DFT results

Compound, Symmetry, System, Theory, Remark, Result, observed
CdPSe₂S, No. 12, "free-standing 2D crystal, 1 layer", rVV10, -, hole mass (harmonic mean over directions) 0.568 m_e, -
LiIrSn₄, No. 69, "Au_{Li}, 1 in 4", DFT-PBEsol, -, substitution energy 1.15 eV, -
T2-Ta₅B₂Si, -, -, DFT-PBEsol, -, density of states within about 0.4 eV of the Fermi level 0.342 states/eV per atom, -
PdNi₃GeSi₃, No. 146, "neutral Pd_{Ni}, 32-atom cell, from the pure elements", DFT-HSE06, doubtful: it includes the strain energy of another functional's geometry, defect formation energy -0.04 eV, -
Hf₃TaNb₃C₇, No. 8, -, DFT-r2SCAN, -, lattice constant a 5.563 Å; lattice constant b 3.212 Å; lattice constant c 18.45 Å, -
Ba3In2O4S2, I4/mmm, "neutral S vacancy, 33-atom cell, from the pure elements", DFT-HSE06, doubtful: it includes the strain energy of another functional's geometry, defect formation energy 2.54 eV, -
NiAgCu2, R-3m, "(11-20) surface, 5.2 Å film", DFT-HSE06, doubtful: it includes the strain energy of another functional's geometry, surface energy 0.91 J/m², -
TiTaAlC, P-6m2, "N substituting for C, 1 in 8", HISS, -, density of states within about 0.4 eV of the Fermi level 0.256 states/eV per atom, -
Co5GeSi4, P4/m, -, PET-OMat-S (machine-learned potential), -, elastic constant C11 193.7 GPa; elastic constant C12 158.8 GPa; elastic constant C13 177.5 GPa; elastic constant C33 209.5 GPa; elastic constant C44 51.77 GPa, -
Sr₂AuAl, No. 160, "(112̄0) surface plane, 9.0 Å film", DFT-r2SCAN, -, density of states within about 0.2 eV of the Fermi level 0.870 states/eV per atom, -
Zr₆Co₄AgAu, No. 139, -, HSE12s, -, calculated band gap 0.00 eV, -
cubic BaZrO₃, No. 221, "W_{Zr}, 1 in 8", DFT-HSE06, -, calculated widest gap near the Fermi level 2.857 eV; calculated gap between filled and empty levels 0.629 eV; net spin moment of the cell 2 μB; largest spin moment on one atom 1.424 μB, "undoped BaZrO3 (cubic perovskite, Pm-3m): band gap 5.3 eV"
Sr₄PbSe₅, No. 87, "(100) surface plane, 4.9 Å film", DFT-r2SCAN, -, electron affinity 3.13 eV, -
Rh₂CoSe₆, No. 12, -, DFT-PBEsol, -, lowest optical phonon at the zone centre (negative if imaginary) 80.82 cm⁻¹, -
Sc3Te2S2, C2/m, "(010) surface, 9.4 Å film", DFT-r2SCAN, -, surface energy 0.74 J/m², -
Hf4ZrN4, I4/m, -, DFT-HSE06, -, density of states within about 0.4 eV of the Fermi level 0.312 states/eV per atom, -